Calculated properties

## rhombohedral Ba2La4FeCo [R3m], (1+1) SL
LDA results
remark: doubtful: it includes the strain energy of another functional's geometry
heat of formation: 0.05 eV per atom

## orthorhombic InS [Pnnm]
HSE06 results
remark: doubtful: it includes the strain energy of another functional's geometry
heat of formation: -0.60 eV per atom
lab value: formation enthalpy -138.1 kJ/mol, or -0.7157 eV/atom (298.15 K)

## orthorhombic CsTlNiSe2 [Imm2]
r2SCAN results
heat of formation: -0.66 eV per atom

## trigonal Ir2In3 [P-3m1]
optB88-vdW results
heat of formation: -0.03 eV per atom

## hexagonal SnTe2 [P6_3mc]
HSE06 results
remark: doubtful: it includes the strain energy of another functional's geometry
heat of formation: -0.09 eV per atom

## NbMoAs2 [Imm2], 1 + 1 superlattice
WC results
remark: doubtful: it includes the strain energy of another functional's geometry
heat of formation: -0.47 eV per atom

## orthorhombic Hf2Zr2FeCoNi2 [Amm2], (1+1) SL
r2SCAN+rVV10 results
heat of formation: -0.26 eV per atom

## hexagonal HfRuSi [P-6m2]
r2SCAN+SOC results
heat of formation: -0.72 eV per atom

## BaCuBi [P63/mmc]
HSE06 results
remark: doubtful: it includes the strain energy of another functional's geometry
heat of formation: -0.73 eV per atom

## orthorhombic TaNi3 [Pmmn]
PET-OMat-S (machine-learned potential) results
heat of formation: -0.36 eV per atom

## Cr2Co2SiGe [P-6m2], 1 + 1 superlattice
LDA results
remark: doubtful
heat of formation: -0.22 eV per atom

## hexagonal NbSe [P-6m2]
r2SCAN results
heat of formation: -0.68 eV per atom

## tetragonal SrCu3Si [P4/nmm]
SevenNet-0 (machine-learned potential) results
heat of formation: -0.25 eV per atom

## orthorhombic LaNiSnSi [Cmcm]
PBEsol results
heat of formation: -0.80 eV per atom

## hexagonal Au2InSn [P-6m2], (1+1) SL
PBEsol results
heat of formation: -0.23 eV per atom

## orthorhombic FeCo3Ga2 [Cmmm]
PBEsol results
heat of formation: -0.23 eV per atom